At the rVV10 level, AlGaTe$_2$ (Cm) shows an atomic volume of 31.9 Å³/atom. At the r2SCAN level, InGa$_4$As$_3$Bi$_2$ (R3m) shows an atomic volume of 27.5 Å³/atom.